First-principles data

| Compound | Space group | Theory | Result |
|---|---|---|---|
| monoclinic Ga3Y2Si2 | C2/m, #12 | r2SCAN meta-GGA | average Bader charge of Y 1.55 e; average Bader charge of Ga -0.34 e; average Bader charge of Si -1.04 e |
| monoclinic Na2Mn2FeP3O12 | C2, #5 | r2SCAN+U | manganese 3d occupation number per atom 5.2; centre of gravity of the occupied Mn 3d states with respect to the top of the valence band -2.53 eV; iron 3d occupation number per atom 5.6; centre of gravity of the occupied Fe 3d states with respect to the top of the valence band -7.42 eV; phosphorus 3p occupation number per atom 1.0; centre of gravity of the occupied P 3p states with respect to the top of the valence band -6.67 eV |
| K2Fe2CrSe4 | C2/m | HSE06 hybrid DFT | calculated minimum direct energy gap 1.53 eV |
| monoclinic Pt4Ni3Co2 | C2/m, #12 | r2SCAN meta-GGA | (ρλ)_max (worst transport axis) 15.3 ×10⁻¹⁶ Ω m²; spin polarization of the current 50 % |